First-principles data

ScZrFe2Si2C (space group Cm, #8)
functional: DFT (r2SCAN)
E_form: -0.60 eV/atom

AgIn2Ga (space group P4/mmm, #123)
functional: DFT (r2SCAN)
E_form: 0.06 eV/atom

LaMnInSe3 (space group Cmcm, #63)
functional: r²SCAN+rVV10
E_form: -1.28 eV/atom

Ta2P (space group Pnnm, #58)
functional: DFT (r2SCAN)
E_form: -0.82 eV/atom

CsCdAuSe2 (space group Cmme, #67)
functional: r²SCAN+rVV10
E_form: -0.84 eV/atom

Cs3Bi2I6Cl3 (space group P-3m1, #164)
functional: r²SCAN+rVV10
E_form: -1.32 eV/atom

ordered LaGa1.5Al1.5 (space group Pm, #6)
functional: DFT (r2SCAN)
E_form: -0.57 eV/atom

Pd6SnSbTe (space group I4mm, #107)
functional: DFT (r2SCAN)
E_form: -0.43 eV/atom